First-principles data

Q: What does DFT (r2SCAN) give for Sc<sub>Ga</sub> in zinc-blende gallium(III) antimonide (charge 0) (remark: such values missed their lab check, which had only other elements; one k-point can split like atoms by about 0.3 eV)?
A: The mean initial-state Sb 3d binding energy shift of 4 atoms at 2.8 Å from the defect centre, relative to the pristine crystal is -0.34 eV, the mean initial-state Ga 2p binding energy shift of 11 atoms at 4.4 Å from the defect centre, relative to the pristine crystal is 0.01 eV and the defect-induced change in the 3d binding energy of one antimony atom 5.1 Å from the center of the defect (initial-state model, relative to the perfect crystal) is 0.01 eV.